Calculated properties

clean (110)-oriented NiAl surface, surface Ni atom (bonded to 6 Al and 4 Ni, and to C of the adsorbate; level with the adsorbate-free surface's top heavy atom) beside adsorbed MgCp2 (with a ligand detached from its metal), coverage 1.08 × 10¹⁴ cm⁻²
functional: r2SCAN ΔSCF on r2SCAN+rVV10 geometries
remark: its lab check passed, but had no case like this; partly dissociated, with a bond stretched by over 18%
EB(Ni 2p3/2) (EF = 0, calibrated to one experimental line): 852.75 eV
ΔBE(Ni 2p3/2) vs. the substrate peak: -0.12 eV
Ni 2p3/2 XPS shift due to initial-state effects, measured from the substrate's own peak: -0.06 eV
final-state component of the Ni 2p3/2 CLS (referenced to the substrate line): -0.06 eV